We ran DFT (PBEsol) on In<sub>2</sub>SnSe (Amm2) and found that its total energy with respect to the I-42d-ordered phase is 45.86 meV/atom.
When Al<sub>2</sub>PSb (Ama2) is calculated with hybrid DFT (HSE06), the total energy with respect to the I-42d-ordered phase is 27.65 meV/atom.
When lithium gallium disulfide (Pmn2<sub>1</sub>) is calculated with PBE0 (remark: doubtful: it includes the strain energy of another functional's geometry), the total energy with respect to the I-42d-ordered phase is 102.7 meV/atom.
When AgGaSe2 (Pmn21) is calculated with MACE-MPA-0 (machine-learned potential), the total energy with respect to the I-42d-ordered phase is 80.89 meV/atom.